Simulation summary

| crystal | space group | case | functional | remark | me* [m_0] |
|---|---|---|---|---|---|
| BiAs7S12 | Pm | - | rev-vdW-DF2 | - | 0.37 |
| cubic Rb2LiAsF6 | Fm-3m, cubic | -3.6% uniaxial strain along [001] | r²SCAN | - | 1.43 |
| orthorhombic C2N2S | Cmce, orthorhombic | - | GGA-PBEsol | - | 1.49 |
| trigonal zirconium tin sulfide ZrSn2S6 | P-31m, trigonal | - | rev-vdW-DF2 | - | 0.47 |
| orthorhombic ordered Mg0.5Zn0.5S | Pmc21, orthorhombic | - | r²SCAN | - | 0.24 |
| monoclinic titanium orthosilicate | P21, monoclinic | - | GGA-PBEsol | doubtful | 6.11 |
| C8H6Cl4 | P-1 | - | HSE06+D3(BJ) | doubtful | 2.35 |
| Cd2Zn2SeTe3 | Amm2 | - | GGA-PBEsol | - | 0.06 |
| LiLuNiGe | F-43m | on the lattice of LiLuNiSi | LDA | - | 0.61 |
| orthorhombic InGa6As5P2 | Imm2, orthorhombic | - | GGA-PBEsol | - | 0.04 |
| monoclinic yttrium tin telluride Y2SnTe4 | Cm, monoclinic | - | LDA | - | 0.32 |
| AgC2N3 | Pnma | +3% biaxial strain in the (001) plane, other dimensions held | GGA-PBEsol | doubtful | 0.64 |